The (010) surface of ZnDyCsSe3 (#63) was studied in r2SCAN+rVV10, where its surface energy equals 0.34 J/m².